Simulation summary

antifluorite diberyllium carbide by diffusion Monte Carlo on cohesion (with LDA's fixed nodes) => cohesive energy by diffusion Monte Carlo 5.06 eV per atom; vs expt.: cohesive energy 5.12 eV per atom (cubic, atomization energy from thermochemical data at 298 K)
Si2(CN2)N2 (Aea2), (110) surface by DFT-r2SCAN (remark: perhaps lowered by a distortion) => surface energy 1.5 J/m2
monoclinic silicon dibromide dichloride (C2/c) by rev-vdW-DF2 => energy of formation -1.1 eV/atom
orthorhombic BiInTe (bismuth indium telluride) (Pnma) by r2SCAN+rVV10, harmonic => lowest optical phonon at Γ (negative if imaginary) by r2SCAN 25 cm⁻¹, highest phonon at Γ without the LO shift by r2SCAN 178 cm⁻¹, lowest phonon among the waves that double the cell (negative if imaginary) by r2SCAN 15 cm⁻¹, most imaginary phonon (negative, or 0 if there is none) by r2SCAN 0 cm⁻¹, top of the phonon spectrum by r2SCAN 178 cm⁻¹, mean phonon frequency by r2SCAN 94 cm⁻¹
BaLa2PtO5 (P4/mbm) by DFT-r2SCAN => net moment 0.0 μB/atom
Na3AsS4 (I-43m) by r2SCAN+rVV10 => density 2.65 g/cm³, energy above competing phases -31 meV/atom, cohesive energy 3.27 eV/atom
orthorhombic ZrNiH3 (zirconium nickel hydride) (Cmcm) by DFT-r2SCAN => net moment 0.0 μB/atom
pyrochlore In2Ru2O7 by DFT-r2SCAN (remark: the magnetic order is undecided) => largest atomic moment 1.17 μB, magnetisation 0.00 T
hexagonal Zn2Mn3O8 (zinc manganese oxide) (P63mc) by DFT-HSE06 (remark: the magnetic order is undecided) => net moment 0.7 μB/atom
SrIr2O6 (P-31m) by DFT-r2SCAN => bulk modulus 105 GPa
K3Mn2F7 (I4/mmm) by r2SCAN+U => largest atomic moment 4.22 μB, magnetisation 0.00 T, lead of parallel spins over the best other order -28 meV per magnetic atom
CdInAsS (R3m) by AFQMC on cohesion (with the RPA's size correction) => cohesive energy by AFQMC 2.971 eV per atom, share of the cohesive energy that comes from correlation 45 %
tetragonal SrFeC (strontium iron carbide) (P4/nmm) by DFT-r2SCAN => magnetisation μ0M in r2SCAN 0.00 T
tetragonal Co9Ge4B2 (I-42m) by DFT-r2SCAN => bulk modulus 207 GPa
hexagonal NdPtIn intermetallic (P-62m), (20-21) face by DFT-r2SCAN => surface energy 1.1 J/m2
Tl2ZrSe3 (P21/m) by GW (G₀W₀@HSE06) => calculated band gap 1.4 eV